Within r2SCAN meta-GGA, Br1 K1 P1 Ti1 (R3m) is found to have an electronic density of states near the Fermi level (within about 0.2 eV) of 0.318 states/eV per atom, a mean magnitude of the group velocity on the Fermi surface of 1.022 10⁵ m/s, a spin polarisation of the electronic states near the Fermi level of 99.93 % and a largest single-site spin moment (m_max) of 0.750 μ_B.
Within WC, Ag2 Au1 In2 Ni1 (P3m1) is found to have an electronic density of states near the Fermi level (within about 0.2 eV) of 0.306 states/eV per atom.
fcc gold was studied in r2SCAN meta-GGA, where its electronic density of states near the Fermi level (within about 0.2 eV) equals 0.271 states/eV per atom, its mean magnitude of the group velocity on the Fermi surface equals 14.23 10⁵ m/s, its Voigt–Reuss–Hill shear modulus equals 19.15 GPa, its VRH Young's modulus equals 55.21 GPa, its C11 equals 171.6 GPa and its C12 equals 148.8 GPa. In the lab, it shows a shear modulus of 28 GPa (fcc, 293 K), a Young's modulus of 80 GPa, a C11 of 186 GPa (single crystal, 298 K, adiabatic) and a C12 of 157 GPa (fcc, single crystal, 298 K).
Within DFT (PBEsol), SrFeCO2 (P4/mmm) (-1.2% biaxial strain in the (100) plane) is found to have an electronic density of states near the Fermi level (within about 0.2 eV) of 0.361 states/eV per atom, a spin polarisation of the electronic states near the Fermi level of -4.13 %, a largest single-site spin moment (m_max) of 1.931 μ_B, an energy difference ΔE with respect to the unstrained lattice of 3.787 meV per atom and a half-trace of the in-plane stress tensor (compression negative) of -3.966 GPa.